compound & space group & method & optical dielectric constant & ε_ionic & optical index n & birefringence & reflectance R (hν < Eg) & electronic polarizability [Å³ per formula unit] & measured \\
\hline
lammerite (As₂Cu₃O₈) & P2₁/c, #14 & r2SCAN and HSE06 & 3.72 & 6.14 & 1.93 & 0.083 & 0.100 & 16.8 & refractive index 1.9 (lammerite, at 589 nm) \\
BiS₃Sb & C2/m, #12 & r2SCAN and r2SCAN+rVV10 & 12.0 & 30.0 & 3.46 & 0.504 & 0.304 & 23.9 & - \\